Calculated properties

Formula, Space group, System, Functional, Remark, Result
MoF6 adsorbed on fluorinated rutile SnO2(110) with 4.7 terminal and 4.7 bridging F per nm², -, "undissociated, 0.78 molecules/nm²", ωB97M-V//r²SCAN+rVV10, not checked against measurements; depends on the slab's thickness, adsorption energy (negative if bound) -0.36 eV
F-precovered Mo(110) (10.7 F per nm²) with adsorbed HI, -, slab cell with a surface area of 1.12 nm², optB88-vdW//rev-vdW-DF2, the same calculation in rev-vdW-DF2 missed its lab check on clean surfaces; an adsorbed state may be short-lived; the layer has a lower arrangement that the search missed, adsorption energy (negative if bound) -0.62 eV; change in adsorption energy from the clean surface (positive if weaker) 0.26 eV
baddeleyite-type hafnium(IV) oxide, -, "nearest-neighbor Ti_Hf–Sr_Hf pair, most stable geometry for each charge state", DFT-HSE06, the pair may not be bound; the supercell may bias an open shell's anisotropy; not checked against measurements, "slope of the formation energy with tensile biaxial strain in the (001) plane (charge -3, Fermi level at the valence band top) -306 meV/%; slope of the formation energy with tensile strain under uniaxial stress along [100] (charge -3, Fermi level at the valence band top) -200 meV/%"
alpha-quartz germanium(IV) oxide, -, "nearest-neighbor N_O–Hf_Ge pair, Q = +1, S = 1, ~C1", DFT-HSE06, -, net spin on all the Ge atoms 0.00 electrons; net spin on all the Hf atoms -0.02 electrons; net spin on all the N atoms 1.87 electrons; net spin on all the O atoms 0.14 electrons
Rh, Fm-3m, "cleavage through a sheet of Co on Rh sites in the (111) plane, 4.0 Co per nm² or 1 per 4 primitive cells of the plane, neutral cell, cut between atomic planes 2.19 Å apart", DFT-r2SCAN, not checked against measurements; r2SCAN probably overstates the clean faces' magnetism, change in the rigid work of separation per Co atom (from the pure crystal's) -0.06 eV; peak traction (in rigid separation) 34.0 GPa; relative change in the peak traction (from the pure crystal's) -1.6 %
"bare θ-TaN(0001), ending in Ta", -, "C atom (in CH2; bonded to 2 H, and to 3 Ta of the surface) of reacted SiMe3(NMe2) (split into C4H12NSi (on Ta), CH2 (on Ta) and H (on Ta)), adsorption density 1.12 nm⁻²", PBEsol ΔSCF on r²SCAN+rVV10 geometries, "not checked against measurements; the surface is metastable, as it has a lower form; other products may be lower", "core-level C 1s binding-energy shift (relative to C bonded to 3 H and Si in gaseous SiMe3(NMe2), after adding the adsorbate-free surface's work function) -1.08 eV"
alpha-quartz silicon(IV) oxide, P3221, "nearest-neighbor V_Si–V_O pair, most stable geometry for each charge state", DFT-HSE06, depends on the cell's size; not checked against measurements, "lowest principal value of the elastic dipole (positive if it expands the crystal) (charge -2, Fermi level at the valence band top) -40.4 eV; middle principal value of the elastic dipole (positive if it expands the crystal) (charge -2, Fermi level at the valence band top) -22.4 eV; highest principal value of the elastic dipole (positive if it expands the crystal) (charge -2, Fermi level at the valence band top) 3.5 eV"
amorphous Al2O3 with 7.2 F per nm², -, "surface Al atom (bonded to F and 4 O, and to C of the adsorbate; 1.7 Å below the adsorbate-free surface's top heavy atom) beside intact adsorbed Pt(MeCp)Me3, coverage 0.90 per nm²", r²SCAN ΔSCF on r²SCAN+rVV10 geometries, "its lab check passed, but had no case like this; one small patch, and a learned potential made the glass; the surface is metastable, as it has a lower form", core-level Al 2p3/2 binding-energy shift (relative to the substrate's own line) 0.20 eV; initial-state part of the Al 2p3/2 shift (relative to the substrate's own line) 0.64 eV; final-state (screening) part of the Al 2p3/2 shift (relative to the substrate's own line) -0.44 eV
monoclinic ZrO2, P21/c, "Hf on Zr's site next to Ti on Zr's site, charge -2, spin 1, about C1 symmetry, nucleus: O with 3 Zr at 2.11 to 2.20 Å and 1 Ti at 2.26 Å, 2.26 Å from the atom with the most spin", PBEsol on HSE06 geometries, -, isotropic ¹⁷O hyperfine coupling a 2.39 MHz; axial ¹⁷O hyperfine coupling b (A∥ = a + 2b) -1.15 MHz; quadrupole coupling eQVzz/h of ¹⁷O -0.53 MHz; net spin on the atom (in its Voronoi cell) 0.039 electrons
an N dangling bond (backed by two Si) with added F near the interface of Si3N4 on the polar faces of GaN, -, "2.5 Å into the amorphous Si3N4 from interface 2, the N face, (000-1), of GaN against Si3N4", DFT-r2SCAN, "one site in one model; the site was built around H, so may be tight; a lower structure may be missing; the passivant doesn't stay bonded at the defect; the defect moves or rebonds away from this site; not checked against measurements", binding energy (positive if bound) relative to a free F atom (charge +1 before and after) 5.77 eV; binding energy (positive if bound) relative to a free F atom (charge 0 before and after) 5.14 eV; binding energy (positive if bound) relative to a free F atom (Fermi level at the VBM of GaN) 6.03 eV; binding energy (positive if bound) relative to a free F atom (Fermi level at mid-gap of GaN) 5.72 eV; binding energy (positive if bound) relative to a free F atom (Fermi level at the CBM of GaN) 4.30 eV
clean anatase TiO2(101) surface, -, "surface Ti atom (bonded to 5 O, and to C of the adsorbate; 0.7 Å below the adsorbate-free surface's top heavy atom) beside intact adsorbed pyrrole, adsorption density 0.86 nm⁻²", PBEsol ΔSCF on r²SCAN+rVV10 geometries, "less sure, as electrons probably drifted into a level that the hole pulls down; less sure for a transition metal in a compound", core-level Ti 2p3/2 binding-energy shift (relative to the substrate's own line) -0.09 eV
gas-phase formation of WH2(O)Cl2 and SiH3Cl from WH(O)Cl3 and SiH4 via ligand exchange, -, -, transition-state theory with Eckart tunneling on ωB97M-V//ωB97X-D3(BJ) (ωB97X-V for some structures), "not checked against measurements; part of the path wasn't followed, so the barrier may be higher", "log10 of the reaction probability per collision (100 °C, high-pressure limit) -14.3; log10 of the reaction probability per collision (200 °C, high-pressure limit) -12.2; log10 of the reaction probability per collision (300 °C, high-pressure limit) -10.9; log10 of the reaction probability per collision (400 °C, high-pressure limit) -9.9"
cubic zinc monoselenide, F-43m, "(111) surface, slab model cut with steps, 19.6 Å thick, lateral cell dimensions 8.02 by 8.02 Å, included angle 60°", DFT-r2SCAN, may depend on the slab's thickness; may be a surface state, depth of the highest filled level below the vacuum level (the lower of its 2 distinct values) 5.34 eV; depth of the highest filled level below the vacuum level (the higher of its 2 distinct values) 5.63 eV
"thermal ALD of ruthenium on Ru(0001) from Ru(2,4-dimethylpentadienyl)2 with O2 then NH3 as co-reactants", -, "doses: 10 Pa for 2 s then 100 Pa for 10 s then 100 Pa for 10 s, with 5 s purges, dmpd: 2,4-dimethylpentadienyl", a mean-field microkinetic model on optB88-vdW//rev-vdW-DF2 (worse than guessing on published processes), "this model missed its lab check; the model has no sink for the precursor's carbon, so any that stays limits growth; no growth of Ru, with solid RuO2 favoured; that may be false, as this functional puts deposition too far uphill", net Ru growth per cycle (200 °C) 0.041 atoms/nm²
wurtzite Al0.67Sc0.33N with Hf on 8.33% of the cation sites and C on 8.33% of the anion sites, -, "stress-free, one quasi-random Al28Sc16Hf4C4N44 cell", DFT-r2SCAN, -, static permittivity perpendicular to c (at fixed strain) 10.30; static permittivity along c (at fixed strain) 16.39
In2 cluster on Ag(111), -, "lowest-energy structure found, unreacted with the surface", RPBE, the same calculation in r2SCAN+rVV10 missed its lab check, binding energy per atom against isolated adatoms (positive if bound) 0.06 eV; energy to detach one atom as an isolated adatom 0.13 eV; binding energy per atom against free atoms (positive if bound) 1.77 eV
bare AlN(10-10), -, "surface Al atom (bonded to 3 N, and to Cl of the adsorbate; level with the adsorbate-free surface's top heavy atom; Al-N 1.88 to 1.94 Å, Al-adsorbate Cl 2.33 Å; one of 2 alike) beside the adsorbed product of the step TiCl4 → TiCl3* + Cl*, coverage 1.08 per nm²", HSE06 ΔSCF on r²SCAN+rVV10 geometries, "its lab check passed, but had no case like this; the product may have lower forms", core-level Al 2p3/2 binding-energy shift (relative to the substrate's own line) 1.35 eV
freestanding graphene, -, "one impact of a neutral 15 eV Ar atom, normal incidence, impact parameters 1.10 and 1.11 Å to two top-layer C atoms, slab at 0 K, depth measured from the topmost host atom, positive inward", r²SCAN molecular dynamics, "one trajectory, not a mean", kinetic energy of the slab (at 86.9 fs) 7.00 eV; kinetic energy of the slab (at 128.4 fs) 6.58 eV
Ni at the Rh(111)/TiN(111) coincidence interface with N-terminated TiN, -, "substitutional at the Rh site under greatest compression, 1.00 nm² per solute, 16:13 supercell matching, rotation 13.9°, in-plane strain in TiN of -0.4% and -0.4%", DFT-r2SCAN, "not checked against measurements; an idealized interface, with no sites tried inside the TiN", segregation energy from a substitutional site in bulk Rh (negative if bound) -0.35 eV
Ni(111) (clean surface), -, "ordered monolayer of the carboxylic acid C3H6O2 (R-COOH → RCOO* + ½ H2, R = ethyl)", BEEF-vdW on rev-vdW-DF2 geometries, this kind of calculation missed its lab check, "packing density with the lowest energy per molecule (out of 3.85, 4.81 and 5.5) 4.81 molecules/nm²"
zinc-blende InP, F-43m, "Mn on In's site, charge -1, spin 5/2, about Td symmetry, nucleus: P with 4 In at 2.55 to 2.57 Å, 4.89 Å from the atom with the most spin, mean of 12 alike", r²SCAN on HSE06 geometries, the isotropic part lacks core polarization, isotropic ³¹P hyperfine coupling a 0.68 MHz; axial ³¹P hyperfine coupling b (A∥ = a + 2b) 0.24 MHz
non-crystalline In–Ga–Zn oxide with [In]:[Ga]:[Zn] = 4:1:1, -, "O atom (bonded to 3 In at 2.23 Å), pristine, quenched model 7", r²SCAN with semicore states, such values missed their lab check; a learned potential made the glass, quadrupole coupling C_Q of ¹⁷O 3.33 MHz
amorphous In-Ga-Zn oxide (In:Ga:Zn = 1:2:1), -, "O atom (neighbours Zn at 1.99 Å (which has 4 O), Zn at 2.02 Å (5 O), In at 2.09 Å (5 O), In at 2.11 Å (6 O); 2.61 Å from the defect) at an O vacancy holding one H (charge +1; as H on metal; the missing O was bonded to 1 In and 2 Ga; nearest metals Ga at 1.6 Å, Ga at 2.8 Å, In at 2.8 Å, In at 2.9 Å and Zn at 3.2 Å)", DFT-r2SCAN, such values missed their lab check; a learned potential made the glass, quadrupole coupling C_Q of ¹⁷O 2.61 MHz; field-gradient asymmetry η 0.28
4H-SiC(0001) with a monolayer of H (one on each outermost Si atom), -, "etch step (*C)3Si• + Cl2(g) → (*C)3SiCl + Cl(g) (the dangling bond taking Cl from Cl2), A_cell = 0.98 nm²", r²SCAN+rVV10, not checked against measurements; on the hexagonally stacked one of this polytype's two terraces; without the halogen atom's spin-orbit coupling, "reaction energy (from the separated reactants to the separated products) -2.28 eV; reaction energy (from the separated reactants to the adsorbed products, before desorption) -2.55 eV"
TS2 of the OH⁻-mediated Si-Si bond cleavage in water for the silicon model cluster Si(SiH3)F2-SiH3, -, "4 further explicit waters, etchant at 1 mol/L, associative path; at this point: Si-Si breaks and H transfer", B3LYP-D4/C-PCM, -, Si-Si distance (bond to the leaving group) 3.437 Å; magnitude of the imaginary frequency 90 cm-1
trigonal Ni2Al3 intermetallic, P-3m1, "isolated [2-1-10] wire in vacuum, 0.85 nm in diameter,, 17 atoms per unit cell, composition Al10Ni7, T = 300 K, transport along the wire axis", PBEsol on rescaled r²SCAN geometries, not checked against measurements, ballistic conductance 3.49 G₀; ballistic conductance per cross-sectional area 0.472 ×10¹⁵ S/m²; ratio to the bulk's ballistic conductance per area 0.792; ratio to the bulk's conductivity (at the same constant relaxation time) 0.297
monoclinic HfO2(001) slab supported on non-crystalline SiO2, -, Si atom (bonded to 3 O at 1.68 to 1.71 Å and 1 Hf at 2.86 Å; 1.3 Å from the defect's centre; 0.6 Å into the amorphous SiO2 from the interface) at an O vacancy (charge -1; spin moment 1 μB; 0.6 Å into the amorphous SiO2 from the interface) in a stack, PBEsol ΔSCF on HSE06 geometries, atoms' shifts narrowly missed their lab check; one small model of the interface; the frozen core made Si's shifts 12% too large in test molecules, initial-state part of the Si 2p shift (relative to the same atom without the defect) -0.95 eV; final-state (screening) part of the Si 2p shift (relative to the same atom without the defect) -0.68 eV
Al segregated to a substitutional site at the Σ5 (310)[001] STGB in fcc Cu, -, "GB area per Al atom 0.20 nm², pulled perpendicular to the GB at 0 K with Poisson contraction suppressed, GBs spaced 12 Å apart in a 40-site bicrystal of minimum transverse size 3.6 Å", RPBE, "not checked against measurements; a rearranged structure's, as its atoms slid first; usually a few % past an instability", ideal tensile strength (the highest normal stress) 13.0 GPa
gas-phase conversion of PtH2F4 to PtH3F3 via protonolysis by H2 with release of HF, -, -, ωB97M-V//ωB97X-D3(BJ), "this method missed its lab check on transition metals' reaction enthalpies; a species has a lower, rearranged form; strong spin-orbit coupling is left out", reaction enthalpy at 298 K 247.4 kJ/mol; Gibbs energy of reaction at 100 °C and 1 bar 234.4 kJ/mol; Gibbs energy of reaction at 200 °C and 1 bar 231.2 kJ/mol; Gibbs energy of reaction at 300 °C and 1 bar 228.1 kJ/mol; Gibbs energy of reaction at 400 °C and 1 bar 225.1 kJ/mol
interstitially incorporated La in amorphous La2Si2O7, -, average of the lowest-energy sites of the cells, PBEsol on r²SCAN geometries, not checked against measurements; a learned potential made the glass, transition level above valence band (+3/+1) 3.22 eV
cubic diindium trioxide, -, "Mo_In center, charge +1, spin 1, on the In site with 6 O at a mean 2.19 Å, about C2 symmetry, nucleus: In with 6 O at 2.13 to 2.28 Å, 3.85 Å from the atom with the most spin, mean of 2 alike", r²SCAN on HSE06 geometries, -, quadrupole coupling eQVzz/h of ¹¹⁵In 171 MHz; net spin on the atom (in its Voronoi cell) 0.003 electrons
CH3CHO_ads on iridium (100), -, -, detailed balance with unit sticking on rev-vdW-DF2, "this method missed its lab check on binding energies; some starts fell apart, so it may be short-lived", log10 of the desorption rate constant in s⁻¹ (200 °C) 5.7; log10 of the desorption rate constant in s⁻¹ (300 °C) 7.8; log10 of the desorption rate constant in s⁻¹ (400 °C) 9.2